First-principles data

SrRh₂SiAs (#107), neutral H in an interstitial position, 25-atom supercell
functional: HISS
density of electronic states g(E) within roughly 0.4 eV on either side of the Fermi level: 0.317 states/eV per atom

Ca₂SnO₄ (#55), (100) face, 5.7 Å thick layer
functional: DFT-PBEsol
surface energy per unit area: 1.62 J/m^2

BPSe₄ (#82)
functional: PET-OMat-S (machine-learned potential)
mean atomic volume: 24.2 Å3/atom

Cs₂TlMnCl₆ (#225), (110) face, 11.2 Å thick layer
functional: DFT-PBEsol
density of electronic states g(E) within roughly 0.2 eV on either side of the Fermi level: 0.212 states/eV per atom
spin polarization near the Fermi level: 100 %
highest spin moment of any atom: 4.138 μ_B

SrBi₂O₄ (#12), Y dopant on a Bi site (site 2 of 2), 1 of 8 replaced
functional: HSE06+D3(BJ)
computed width of the largest electronic gap close to EF: 3.626 eV
computed E_LUMO − E_HOMO: 3.626 eV

Sr₂Pt₃AgSb₄ (#21), Ba dopant on a Sr site, 1 of 6 replaced
functional: DFT-PBEsol
density of electronic states g(E) within roughly 0.4 eV on either side of the Fermi level: 0.375 states/eV per atom

Zr2AgIn (P4/mmm), Pd substituting for Ag, 1 in 8
functional: DFT-PBEsol
substitutional energy: -1.06 eV

Pt₄S₄Se₃Te (#6), Bi dopant on a S site (site 3 of 4), 1 of 8 replaced
functional: mBEEF
remark: doubtful: it includes the strain energy of another functional's geometry
substitutional energy: 0.58 eV